Calculated properties

- hydroxyl-terminated α-Al2O3(0001) (15.3 μ-OH/nm²), band of the O-H stretch of OH bonded to Hf (one mode per cell) at the reacting site after the step O-H* + O-Hf(OH)3* → (O)2Hf(OH)2* + H2O (earlier: HfCl4 binds at O-H and loses Cl as HCl, then H2O replaces the grafted group's Cl with OH, releasing HCl (three times)), cell covering 1.4 square nanometres: rev-vdW-DF2 (remark: such values missed their lab check in r2SCAN+rVV10; the product may have lower forms) harmonic vibrational frequency 3732 1/cm
- tetragonal SrTiO3, hydrogen interstitial next to an oxygen monovacancy, charge +1, on the O site with 2 Ti at 1.96 Å and 4 Sr at 2.67 to 2.85 Å, atom: Ti with 5 O at 1.85 to 1.97 Å and 1 H at 2.04 Å, 2.0 Å from the defect: PBEsol ΔSCF on r2SCAN geometries (remark: such values missed their lab check, which had only other elements; the H fills the vacancy) EB(Ti 2p) − EB(Ti 2p, perfect crystal) -0.19 eV
- Ru (Fm-3m), under equibiaxial tensile strain in the (111) plane, relaxed along the normal: r2SCAN meta-GGA (remark: not checked against measurements; run without spin, though a magnetic state lies lower at the highest stress; in r2SCAN an instability sets in before the peak) theoretical biaxial strength at the first true-stress peak 44.3 GPa, biaxial ε_eng at σ_peak 14 %, σ_ideal/M_biaxial 0.059
- F on N's site with added H near the interface of Si3N4 on the polar faces of GaN, distance from interface 1 6.1 Å, within GaN, (0001) Ga-face in contact with Si3N4: TASK (remark: one site in one model; a metastable level in HSE06; the same calculation in HSE06 missed its lab check) defect transition level (+3/+2) above EV of GaN 2.31 eV, defect transition level (+2/+1) above EV of GaN 0.06 eV